First-principles data

S substituting for Ni at the (011) twin boundary in MnP-type NiSi, substituting for Ni 2.8 Å from the boundary plane, one solute atom per 0.66 nm²
functional: r2SCAN meta-GGA
remark: not checked against measurements
segregation energy from substitutional solution in the NiSi bulk (negative when the solute is bound): -0.27 eV